First-principles data

ordered HfS₀.₇₅SeTe₀.₂₅ in P3m1 by LDA → density of states within about 0.4 eV of the Fermi energy 0.188 states/eV per atom
Fe₃CoN₄ in P-43m by LDA → density of states within about 0.4 eV of the Fermi energy 0.608 states/eV per atom, ΔE_mix vs. F-43m CoN and F-43m FeN -18.32 meV atom⁻¹
BaIr₂RhGa₄ in R-3m by HSE → density of states within about 0.4 eV of the Fermi energy 0.324 states/eV per atom
Hf₅C₄O in C2/m, substitutional B on the C site (site 1 of 2), on 1 of 12 sublattice sites by r²SCAN → density of states within about 0.4 eV of the Fermi energy 0.189 states/eV per atom